First-principles data

## nitrided SiO2 on Si0.75Ge0.25(110) strained to Si, Si atom (bonded to 1 O at 1.62 Å, 1 N at 1.75 Å and 2 Si at 2.30 to 2.39 Å; 1.8 Å from the defect's centre; 0.8 Å into the Si0.75Ge0.25 from the interface) at an N dangling bond (backed by two Si) (charge 0; spin moment 1 μB; 0.2 Å into the Si0.75Ge0.25 from the interface) in a stack
r2SCAN ΔSCF on HSE06 geometries results
remark: atoms' shifts narrowly missed their lab check; one small model of the interface; the mean of any spin-split line; the defect has rebonded away from its first site; the frozen core made Si's shifts 12% too large in test molecules
Si 2p core-level shift (CLS) referenced to the same atom in the defect-free cell: 0.79 eV

## decomposition of surface-bound cyclo[CH(SiI2)CHCHCHCH] to surface cyclopentadienyl and surface SiI2 on Ti5Si3(0001) terminated by both Si and Ti
harmonic transition-state theory on RPBE//rev-vdW-DF2 results
remark: the surface itself rearranges; the program warned about an electronic state
lg(k_fwd/s⁻¹) at 200 °C: 3.0
lg(k_fwd/s⁻¹) at 300 °C: 4.7
lg(k_fwd/s⁻¹) at 400 °C: 6.0

## one Ni adatom on strained Ti(0001) (ε_xx = ε_yy = +1.5%)
transition-state theory on r2SCAN+rVV10 results
remark: not checked against measurements; the adatom is metastable, as it's lower once it enters or rearranges the surface; the saddle is unconfirmed; the prefactor is assumed, and may be tenfold off; only a scale, as the barrier is under 3 kT
k_hop per path along the easiest direction (T = 250 °C): 7.4e+11 s⁻¹
k_hop per path along the easiest direction (T = 400 °C): 1.7e+12 s⁻¹

## Q³ α-cristobalite SiO2(101) surface (4.9 SiOH nm⁻²), band of the skeletal bend at N bonded to two C and Si (mixed with the rock of CH3 bonded to C; one mode per cell) at the reacting site after the step O-SiMe3* + SiH2(NEt2)2 → O-SiH2(NEt2)* + SiMe3(NEt2) (earlier: SiMe3(NMe2) binds at O-H and loses NMe2 as HNMe2), 1.6 nm² cell
rev-vdW-DF2 results
remark: not checked against measurements; the product may have lower forms; less sure, as it couples to atoms that were held
IR intensity per cell from the dynamic dipole normal to the surface: 15 km/mol

## wurtzite GaN with Zn on 8.33% of the cation sites and Si on 8.33% of the cation sites, (0001) film at +2% biaxial strain, one quasi-random Ga40Zn4Si4N48 cell, uniform polarization reversal through the layered hexagonal structure
r2SCAN+rVV10 results
average displacement of the anions with respect to the cations: 1.210 angstrom
effective anion charge averaged over the switching path: -3.04 e

## β-ZrF4(100) surface, ligand transfer F* + Al(CH3)3 → CH3* + AlF(CH3)2, which hands CH3 to a top Zr atom (originally bonded to 6 F; already with 1 CH3 in place of as many F), 1.54 nm² cell
rev-vdW-DF2//r2SCAN+rVV10 results
remark: not checked against measurements
energy of the most strongly bound state found relative to the separated reactants: -1.09 eV

## β-Si3N4 (0001) facet functionalized with NH2 at 6.0/nm² and NH at 6.0/nm², surface N atom (bonded to 2 H and Si, and to Hf of the adsorbate; donating an H bond to N; 0.1 Å below the adsorbate-free surface's top heavy atom; one of 3 alike) beside the adsorbed product of the step Hf-N-H* + Si2Cl6 → Hf-N-Si(SiCl3)Cl2* + HCl (earlier: HfCl4 binds at N-H and loses Cl as HCl, then NH3 replaces the grafted group's Cl with NH2, releasing HCl (three times); SiCl3 = trichlorosilyl), coverage 0.67 per nm²
HSE06 ΔSCF on r2SCAN+rVV10 geometries results
remark: its lab check passed, but had no case like this; the product may have lower forms
N 1s core-level binding energy (CLBE, from the surface's pre-adsorption vacuum level, aligned to one measured peak): 402.47 eV
XPS chemical shift of N 1s from the substrate component: 2.04 eV

## adsorbed H2 on the Al-terminated ZrAl3(110) slab in the D0₂₃ structure
detailed balance with unit sticking on optB88-vdW//rev-vdW-DF2 results
remark: the same calculation in rev-vdW-DF2 missed its lab check on binding energies
log10 k_des (s⁻¹) at 200 °C: 11.3
log10 k_des (s⁻¹) at 300 °C: 11.3
log10 k_des (s⁻¹) at 400 °C: 11.2

## monoclinic ZrO2 [P21/c], Hg on Zr's site, charge -1, spin 1/2, about C1 symmetry, nucleus: O with 3 Zr at 2.15 to 2.25 Å and 1 Hg at 2.22 Å, 4.37 Å from the atom with the most spin
r2SCAN on HSE06 geometries results
remark: this charge is never the stable one
¹⁷O C_Q: -3.53 MHz
atomic spin population (Voronoi partitioning): 0.105 electrons

## N2H4* → NH2NH* + H* on Ru(0001) already carrying 2.9 × 10¹⁴ PF3/cm², 1.02 nm² cell
harmonic transition-state theory on RPBE//rev-vdW-DF2 results
lg(k_fwd/s⁻¹) at 200 °C: 4.2
lg(k_fwd/s⁻¹) at 300 °C: 5.8
lg(k_fwd/s⁻¹) at 400 °C: 6.9
log10 of the reverse rate constant in s⁻¹ at 300 °C, per site at unit coverages: 1.0

## beta-gallium oxide [C2/m, monoclinic], Al-Zn pair (AlGa–ZnGa), charge -1, on the Ga site with 6 O at 1.94 to 2.07 Å, atom: Zn with 6 O at 1.99 to 2.23 Å, part of the defect
r2SCAN results
Zn Bader charge q (ground state): 1.38 e

## entrance-channel complex of the gas-phase NbCl5 + CH3SH → Nb(CH3S)Cl4 + HCl protolysis, singlet
ωB97X-D3(BJ) results
relative entropy at 298 K and 1 bar (vs. separated reactants): -154.9 J/(mol K)
Hirshfeld fragment charge (first reactant): -0.23 e

## amorphous Ga-Zn-O with Ga:Zn = 2:1, Ga atom (bonded to 5 O; to 4 O without the defect; 3.94 Å from the defect) at interstitial H (charge +1; as a hydroxyl; nearest metals Ga at 2.4 Å, Zn at 2.4 Å, Ga at 2.6 Å, Ga at 3.1 Å and Ga at 3.3 Å)
HSE06 on r2SCAN geometries results
remark: such values missed their lab check; a learned potential made the glass
⁷¹Ga QCC (C_Q): -19.1 MHz

## fluorinated monoclinic HfO2(001), with 7.6 bridging F per nm², surface Hf atom (bonded to 4 O and 2 F, and to F of the adsorbate; 1.0 Å below the adsorbate-free surface's top heavy atom) beside reacted ClF3 (split into ClF2 (on O) and F (on Hf)), coverage 0.95 per nm²
r2SCAN on r2SCAN+rVV10 geometries results
remark: one of several forms of this termination; the surface is metastable, as it has a lower form; other products may be lower
ground-state q_Bader(Hf): 2.72 e
final-state partial charge on Hf from Bader analysis, including the charge of the core hole: 2.90 e

## platinum dialuminide [Fm-3m, cubic], fluorite-type structure, in shear on (110) along [1-10], other stresses relaxed
r2SCAN results
true shear stress at a shear strain of 1.4%: 0.51 GPa
true shear stress at a shear strain of 3.5%: 1.25 GPa
true shear stress at a shear strain of 7%: 2.52 GPa
true shear stress at a shear strain of 10.5%: 3.87 GPa

## a single Bi adatom on Al(110)
r2SCAN+rVV10 results
remark: this method missed its lab check on metal adatoms
adatom adsorption energy E_ads (gas-phase atom as zero, negative if bound): -3.326 eV

## interstitial H near the SiO2/4H-SiC interfaces on both polar faces (model 3), 4.9 Å into the 4H-SiC from interface 1, the Si face, (0001), of 4H-SiC against SiO2, bonded to 1 C + 1 Si at charge +1, bonded to 3 Si at charge -1
HISS results
remark: one site in one model; the same calculation in HSE06 missed its lab check
U_eff (q = 0): -1.31 eV

## aqueous H2O2 oxidation of the Ge–H bond in the SiGe model cluster Ge(SiH3)2(OH)–H, 3 further explicit waters, etchant at 1 mol/L, multistep oxidation
r2SCAN-D4/SMD//B3LYP-D4 results
remark: this method missed its lab check; ωB97M-V's barriers for Ge and SiGe are far above those from measured etch rates
ΔG‡(25 °C, largest rise from reactants or any earlier minimum): 114.2 kJ/mol
base-10 logarithm of the per-bond Eyring rate in s⁻¹ at 25 °C and an etchant concentration of 1 mol L⁻¹: -7.2

## acetylacetone (enol) adsorbed on Pt(111), with a quarter layer of O in fcc hollows (2×2), coverage 0.94 per nm², intact
vdW-DF2 results
remark: not checked against measurements; a bond of the surface opens
adsorption energy, negative when adsorption is favourable: -0.41 eV

## third transition structure for aqueous oxidation of the In-N bond in In(OH)2(H2O)-NH2 (InN cluster) by Br2, 3 further explicit waters, etchant at 1 mol/L, multistep oxidation; at this point: In-Br forms and In-O breaks
ωB97M-V/SMD//B3LYP-D4 results
WBI of the In–N bond to the leaving group: 0.25
charge of the central In in Knizia's intrinsic atomic orbital scheme: 1.45 e
IAO charge on the leaving N: -0.68 e
In-Br WBO (bond being formed): 0.28

## pristine amorphous InGaZnO4 surface, one impact of a neutral 35 eV Ar atom, incident along the normal, aimed at a point 0.1 Å from the middle of the widest gap between the top atoms, on a line that passes 1.13 Å from O 1.8 Å below the top and 1.83 Å from Zn 2.4 Å below the top, slab at 0 K, at the moment of the greatest force on the projectile
r2SCAN results
remark: not checked against measurements; one trajectory, not a mean; a learned potential made the glass
E_pot relative to the resting slab plus the isolated projectile: 19.12 eV

## Ge-terminated Si(001)-(2×1), clean apart from the reaction site, with Ge as the top atomic layer, reaction In(CH3)2* → InCH3* + CH3* (decomposition of an adsorbed fragment; the group's CH3 moves to a surface Ge atom that is three or more bonds from its site, and its In atom bonds to a surface Ge atom that is two bonds from its site) at the two atoms of one dimer (Ge-In(CH3)2 and Ge-CH3), 2.36 nm² cell
r2SCAN+rVV10 results
remark: not checked against measurements
ΔE_r (product at best site found): -1.19 eV

## Mg substituted for one N atom 2.4 Å below the N-terminated ε-TaN(10-11) surface, Mg relaxes off the site
rev-vdW-DF2 results
remark: this method missed its lab check on pure metals; metastable, as the impurity lies over 1 eV lower away from the site; reference state: metastable, as a structure with a displaced host atom lies over 1 eV lower
E_seg (vs. equivalent site 4.8 Å deep, negative when this site is preferred): -1.76 eV

## amorphous Ga-Zn oxide (Ga:Zn = 5:1), O atom (bonded to 3 Ga; 3.50 Å from the defect) at interstitial H (charge +1; as a hydroxyl; nearest metals Ga at 2.5 Å, Ga at 2.6 Å, Ga at 3.1 Å, Ga at 3.4 Å and Ga at 3.5 Å)
HSE06 on r2SCAN geometries results
remark: such values missed their lab check; a learned potential made the glass
¹⁷O QCC (C_Q): 5.13 MHz

## amorphous In-Ga-O with In:Ga = 1:2, Ga atom (bonded to 6 O at 1.89 to 2.08 Å), defect-free, quenched sample 8
r2SCAN with semicore states results
remark: such values missed their lab check; a learned potential made the glass; the sign means little, as η is near 1
⁷¹Ga QCC (C_Q): -11.2 MHz

## zinc telluride [F-43m, cubic], in tension along [100], other stresses relaxed
r2SCAN results
remark: this method missed its lab check; in r2SCAN an instability sets in before the peak
ideal strength in tension (first peak of the true stress vs. strain curve): 17.1 GPa
ideal strength normalized by Young's modulus: 0.380

## F diffusion along the Σ5 (001) twist grain boundary in fcc Ir
r2SCAN results
remark: this method missed its lab check
E(substitutional F) − E(most stable F state there): 0.00 eV
relative stability of the F_Ir–V_Ir pair (energy above the most stable F state there): 0.31 eV
excess energy of F on an interstitial site over the most favorable F configuration there: 1.21 eV

## cluster of 6 Pd atoms on the clean rutile TiO2(110) surface, unreacted with the surface
r2SCAN+rVV10 results
remark: this method missed its lab check; depends on the slab's thickness
relative energy of the upright or heaped isomer with respect to the flat-lying isomer: -0.59 eV

## amorphous In-Ga oxide (In:Ga = 1:5), O atom (bonded to 3 Ga; 2.86 Å from the defect) at interstitial H (charge -1; as H on metal; nearest metals Ga at 1.5 Å, Ga at 2.7 Å, Ga at 2.8 Å, Ga at 2.9 Å and Ga at 3.1 Å)
HSE06 on r2SCAN geometries results
remark: such values missed their lab check; a learned potential made the glass; usually not the lowest form at this charge
¹⁷O QCC (C_Q): 5.63 MHz

## amorphous-phase GeO2, one NH3 molecule
transition-state theory on r2SCAN+rVV10 results
remark: not checked against measurements; a learned potential made the glass; uncertain by an order of magnitude or more; a real film may be far more permeable; in some cells a lower path may be missing, or one of the path's saddles is unconfirmed, so the barrier may be too low
base-10 logarithm of the dilute-gas permeability P in mol/(m s Pa) at 200 °C, median across 5 cells: -17.7
base-10 logarithm of the dilute-gas permeability P in mol/(m s Pa) at 400 °C, median across 5 cells: -17.0

## Ni(tmeda)Cl2 adsorbed on Ni/Si-terminated NiSi(111) precovered with 5.2 Cl per nm², 1.54 nm² cell, tmeda: tetramethylethylenediamine
optB88-vdW//rev-vdW-DF2 results
remark: the same calculation in rev-vdW-DF2 missed its lab check on clean surfaces; the layer rearranges into a higher form than its reference, and a lower one may exist; the search may have missed a lower arrangement of the layer
surface binding energy of the adsorbate, E_b (negative if bound): -1.41 eV

## Ti2N [P42/mnm], Cd migration by the vacancy mechanism, on Ti's site, paired with a vacancy of Ti
RPBE on r2SCAN geometries results
remark: the same calculation in r2SCAN missed its lab check
Q at fixed vacancy concentration: 1.26 eV